DFT results

According to r²SCAN, FrAgF5 (space group #12) ((010) biaxial strain, ε∥ = +2%, ε⊥ = 0) (remark: without LO-TO splitting) has a highest optical phonon frequency at Γ of 600 cm^-1. At the TM level, WMoGeSi3 (space group #38) (remark: doubtful: it includes the strain energy of another functional's geometry) shows a formation enthalpy of -0.50 eV per atom. At the WC level, K2MgSiTe4 (space group #82) shows a cell volume per atom of 35.4 Å3/atom. At the PET-OMat-S (machine-learned potential) level, InB3PSb3 (space group #25) shows a formation enthalpy of 0.26 eV per atom. At the LDA level, ZnNi2AuN (space group P4/mmm) (on the lattice of MgNi2AuN) shows a magnetic moment per atom of 0.00 Bohr magnetons per atom. According to PBEsol, HfZn (space group #123) (lattice fixed to that of TiZn) has an ab-plane electron-phonon resistivity at 300 K of 10.21 micro-ohm cm, a phonon-induced electrical resistivity in the c direction at 300 K of 22.16 micro-ohm cm, an e-ph coupling constant of 0.512 and a conduction-electron mean free path at 300 K of 6.439 nm. According to MN12-SX, Ca3In2O6 (space group #139) (under 6 GPa pressure) (remark: doubtful: the run may have ended in a false, metastable or unconverged electronic or spin state) has a calculated smallest valence-to-conduction band gap at the same k-point of 3.091 eV. According to PET-OMat-S (machine-learned potential), NiGa2Se4 (space group #111) (remark: without LO-TO splitting) has a highest optical phonon frequency at Γ of 247 cm^-1. According to HSE06, Ca2IrB (space group #160) (remark: doubtful: it includes the strain energy of another functional's geometry) has a formation enthalpy of -0.39 eV per atom. At the rVV10 level, HfVSe2Te2 (space group #164) shows a cell volume per atom of 25.7 Å3/atom. According to BEEF-vdW, LaCuGe3 (space group #107) has a cell volume per atom of 20.4 Å3/atom. According to r²SCAN, TiGaN2 (space group #123) has a D_calc of 6.228 g/cc, an average nearest-neighbor distance ⟨dNN⟩ of 2.105 angstrom, a mean nearest-neighbour (NN) distance of gallium for a coordination number of 6 of 2.133 angstrom and a mean nearest-neighbour (NN) distance of titanium for a coordination number of 6 of 2.133 angstrom.